At the DFT-HSE06 level, tetragonal La$_5$Cu$_5$O$_{13}$ (P4/m, no. 83) shows a maximum hole effective mass over all directions of 1.9 m₀, a hole DOS mass m$_{dh}$ of 2.4 m₀ and a hole effective density of states (Nv) at 300 K of 9.3e+19 cm^-3.